We ran r2SCAN on an In atom (bonded to 5 O at 2.06 to 2.33 Å) in amorphous In-Ga-Zn-O (In:Ga:Zn = 10:1:1) (defect-free, quenched sample 1) (remark: such values missed their lab check, which had only other elements; a learned potential made the glass; the sign means little, as η is near 1) and found that its indium-115 quadrupolar coupling C_Q is -321 MHz and its asymmetry parameter η of the electric field gradient tensor is 0.92.
When an adatom of W on free-standing monolayer 2H-WSe2 is calculated with rev-vdW-DF2 (remark: the same atoms are lower as another defect; not checked against measurements), the binding energy of the free neutral atom to the sheet (positive if bound) is 2.65 eV.
When the band of the antisymmetric deformation of CH3 bonded to Si (4 modes per cell) at the reacting site after the step N-H* + SiMe3(NMe2) → N-SiMe2(NMe2)* + CH4 on β-Si3N4(0001) with surface densities of 6.0 nm⁻² for NH2 and 6.0 nm⁻² for NH (1.5 nm² cell) is calculated with rev-vdW-DF2 (remark: such values missed their lab check in r2SCAN+rVV10; the product may have lower forms), the intensity-weighted harmonic frequency ΣI_iω_i/ΣI_i is 1412 cm⁻¹.
We ran r2SCAN on an SnS-type monolayer of GeSe (at +2% strain along the zigzag axis with the other axis held, in a form with no polar shift, on the polar form's lattice) (remark: not checked against measurements) and found that its total-energy difference E − E(polar) is 720.52 meV per 4-atom cell.
When a silicon dangling bond back-bonded to three silicon atoms near the interface of SiO2 with Si(001) (0.7 Å into the Si from interface 2, total charge 0, reaction: Si• + H2 → Si-H + H) is calculated with LC-ωPBE (remark: one path at one site in one model; the released atom ends up bonded, not free; an end point may not be fully relaxed; the path dips below its end; the same calculation in HSE06 missed its lab check), the reaction energy, ΔE is 0.15 eV.
We ran HISS on Al on Ga's site with added H near the interface of amorphous HfO2 on amorphous InGa3Zn2O8 (3.0 Å into the amorphous InGa3Zn2O8 from interface 1) (remark: one site in one model; not checked against measurements) and found that its detachment energy of hydrogen as a free atom when the Fermi level lies at the valence band edge of amorphous InGa3Zn2O8 is 6.50 eV, its energy released on binding a free H atom, with the Fermi level at mid-gap of amorphous InGa3Zn2O8 is 4.59 eV and its binding energy of H relative to a free H atom (positive if bound), Fermi level at the CBM of amorphous InGa3Zn2O8 is 2.69 eV.
When the dipolar dissociation (DD) channel e⁻ + Te(SiH3)Cl → Cl⁻ + [Te(SiH3)]⁺ + e⁻ (gas phase) is calculated with r2SCAN-D4//ωB97X-D3(BJ) (remark: not checked against measurements), the thermochemical threshold at 0 K is 7.46 eV.
We ran PBEsol ΔSCF on HSE06 geometries on an N atom (bonded to 2 Si at 1.65 to 1.67 Å with an angle of 120°; 0.0 Å from the defect's centre; 0.8 Å into the amorphous Si3N4 from the interface) at an N dangling bond (backed by two Si) (charge -1; 0.8 Å into the amorphous Si3N4 from the interface) in a stack of Si3N4/Si(111) stack (remark: atoms' shifts narrowly missed their lab check; one small model of the interface) and found that its N 1s binding energy shift relative to the average inside the defect-free amorphous Si3N4 is -2.68 eV, its initial-state contribution to the N 1s core-level shift relative to the mean line position inside defect-free amorphous Si3N4 is -1.83 eV and its final-state contribution to the N 1s core-level shift relative to the mean line inside defect-free amorphous Si3N4 is -0.85 eV.
We ran LDA on layered hexagonal GaN co-doped with 12.5 cat% Mg and 12.5 cat% Hf, held flat (stress-free, one quasi-random Ga36Mg6Hf6N48 cell) (remark: not checked against measurements) and found that its energy above the wurtzite phase is 266.8 meV per formula unit.
We ran r2SCAN-D4//ωB97X-D3(BJ) on the dissociation of gaseous AlH2(AsH3) into AlH2 and AsH3 (remark: not checked against measurements) and found that its 0 K bond dissociation energy is 0.52 eV.
When orthorhombic NiSi (Pnma) (0.2 at.% excess Si) is calculated with r2SCAN + dilute-defect thermodynamics (remark: this method missed its lab check on diffusion in compounds), the effective Arrhenius activation energy at 300 °C for vacancy-mechanism diffusion along [010] via V_Si, vacancy formation included is 3.58 eV, the Arrhenius activation energy of Db for the Ni antisite-vacancy pair at 300 °C, including defect formation and migration is 7.54 eV, the total effective activation energy along b for diffusion by vacancy pairs (divacancies) at 300 °C, formation plus migration is 3.29 eV, the apparent activation energy for b-axis diffusion at 300 °C, Ni interstitial mechanism, formation plus migration is 4.60 eV and the apparent activation energy for b-axis diffusion at 300 °C, Si interstitial mechanism, formation plus migration is 2.83 eV.
We ran rev-vdW-DF2 on the (10-10) surface of Pd2Si (P-62m) (outer planes as cut: Si/Pd/Pd2Si/Pd at depths of 0.0/0.4/1.9/3.4 Å) (remark: not checked against measurements) and found that its surface energy (at mid-range chemical potentials) is 1.9 J/m2, its surface energy (Si-poor limit) is 2.2 J/m2 and its surface energy (Si-rich limit) is 1.7 J/m2.